Simulation summary

hexagonal CW, +2.25% shear, axes [0001] and [11$\bar{2}$0] / MACE-MPA-0 (machine-learned potential) / ΔE vs. the undeformed cell 3.746 meV/atom / τ$_{shear}$ 5.195 GPa
Ca-La-Zn compound CaLa$_2$Zn$_3$ in No. 123 / HSE / single-crystal elastic constant C33 69.11 GPa / single-crystal elastic constant C44 29.07 GPa / VRH Poisson's ratio 0.232 / speed of sound (longitudinal, polycrystalline) 3.758 km/s / transverse sound velocity v$_t$ of the polycrystalline aggregate 2.221 km/s / elastic-constant Debye temperature T$_D$ 245.2 K
Mo-Rh-Pt compound Mo$_3$Rh$_2$Pt in No. 123, fixed V$_3$Rh$_2$Pt cell / r²SCAN (remark: doubtful) / intraband plasma energy for polarisation parallel to the c axis 4.800 eV
Pd-Au-Sn compound PdAuSn$_2$ in No. 164 / HSE12 / electronic density of states near the Fermi level (within about 0.2 eV) 0.266 states/eV per atom
Nb2Co2GaSb in I-42d / GGA-PBEsol / compression modulus 180 GPa
CoAl2Cu in P4/mmm / HSE (remark: doubtful) / maximum zone-centre vibrational frequency of the computational cell 395.7 cm-1
ordered SrSb$_{2.5}$As$_{0.5}$ in No. 8 / r²SCAN / mean interatomic distance between antimony and its 2 nearest neighbouring atoms 2.775 angstrom / mean interatomic distance between arsenic and its 2 nearest neighbouring atoms 2.645 angstrom
Cu$_2$SnCl$_6$ (copper tin chloride) in No. 146, ε$_{biax}$ = +3% in the (0001) plane / PET-OMAD-S+D3(BJ) (machine-learned potential) / lowest zone-center optical phonon frequency (negative if imaginary) 63.07 cm-1
ordered La$_3$GeSe$_{1.5}$S$_{0.5}$ in No. 5 / GGA-PBEsol / volume per atom 27.7 Å³ per atom
MgAg$_2$SnS$_4$ (magnesium silver tin sulfide) in No. 111, ε$_{biax}$ = -1% in the (001) plane / PET-OMat-S (machine-learned potential) / lowest zone-center optical phonon frequency (negative if imaginary) 27.72 cm-1
MoNiAl in Imma / PET-OMat-S (machine-learned potential) / formation energy from the elements -0.37 eV/atom
EuMg2Ag in Cmcm / PBEsol+SOC / electronic density of states near the Fermi level (within about 0.4 eV) 1.671 states/eV per atom / largest atomic spin magnetic moment 6.538 μB / largest orbital moment magnitude on any atom 0.348 μB